[r2SCAN] Sr₃Ir₂Sn₂ [Pbcm, orthorhombic]: Sr 4d partial density of states at the Fermi level per eV per Sr atom = 0.21, Ir 5d partial density of states at the Fermi level per eV per Ir atom = 0.43, Sn 5s partial density of states at the Fermi level per eV per Sn atom = 0.012, Sn 5p partial density of states at the Fermi level per eV per Sn atom = 0.45
[r2SCAN] NaYbP₂O₇ [P2₁/c, monoclinic]: magnetisation μ0M = 0.077 T
[r2SCAN] CaLaSn [I4/mmm, tetragonal]: formation energy per atom = -0.8 eV per atom
[r2SCAN+U] Ag₆NiF₈ [R3̄, rhombohedral]: net magnetic moment μ = 0.1 μB/atom
[r2SCAN] Y₄Nb₂Zn₃C₃ [C2/c, monoclinic]: average net Bader charge per Y atom = 1.66 e, average net Bader charge per Nb atom = 1.28 e, average net Bader charge per Zn atom = -1.04 e, average net Bader charge per C atom = -2.03 e
[r2SCAN] Pt₃InGa₂ [P2₁/m, monoclinic]: average net Bader charge per Pt atom = -0.82 e, average net Bader charge per In atom = 0.90 e, average net Bader charge per Ga atom = 0.78 e
[r2SCAN] Ni₂NbSb [P6₃/mmc, hexagonal]: Ni–Ni nearest-neighbor distance = 2.41 Å, NN Ni–Sb separation = 2.52 Å, NN Ni–Nb separation = 2.68 Å
[r2SCAN] La₃Mg₃PtIn₂ [P6̄2m, hexagonal]: electronic density of states at the Fermi level N(EF) = 0.97 per eV per atom